First-principles data

Calculations on HoCo2Si2 (space group I4/mmm, no. 139) with r2SCAN+rVV10 yield a bulk modulus of 166 GPa.
With r²SCAN, we obtain for Pd14GaSi (space group P4/mmm, no. 123) a bulk modulus of 183 GPa.
With r2SCAN+U, we obtain for Mg30FeNbO32 (space group P4/mmm, no. 123) a bulk modulus of 167 GPa.
With r²SCAN, we obtain for Ca2LaCu6 (space group P6/mmm, no. 191) a bulk modulus of 63 GPa.
With r²SCAN, we obtain for KRuF6 (space group R-3m, no. 166) a bulk modulus of 22 GPa.
Calculations on Pd5InAl2 (space group I4/mmm, no. 139) with PBEsol yield a bulk modulus of 167 GPa.
With r²SCAN, we obtain for Gd5Te7 (space group C2/m, no. 12) a bulk modulus of 50 GPa.
Calculations on CdIn2GeN4 (space group I-42m) with r2SCAN+rVV10 yield a bulk modulus of 154 GPa.